First-principles data

With optB88-vdW, we obtain for Ge2S3Se [P3m1] (on the lattice of Pt2S3Se) a calculated band gap of 0.0 eV.
With HSE06, we obtain for Mn3SnN [#221] (using the Mn3GaN cell parameters) a calculated band gap of 0.0 eV.
Calculations on SnSi2O6 [#21] with PBE yield a calculated band gap of 3.2 eV.
Calculations on Sc2Ge2Se2S3 [P3m1] (+1% biaxial strain in the (0001) plane) with PBEsol0 yield a calculated band gap of 1.9 eV.
Calculations on cubic perovskite RbPbCl3 [Pm-3m] (at 0.5 GPa) with HSE06@PBE yield a calculated band gap of 2.5 eV.
Calculations on CsCNS [#62] ((001) plane strained biaxially by +1%) with HSE06@PBE yield a calculated band gap of 5.4 eV.
With HSE06, we obtain for ordered Mg0.5Zn0.5O [#156] a calculated band gap of 3.1 eV. Measurements on Mg0.5Zn0.5O (alloy) find a band gap of 4.5 eV (film, metastable solid solution).
Calculations on rutile NiF2 with PBE yield a calculated band gap of 1.6 eV. Measurements on it find a band gap of 9.0 eV.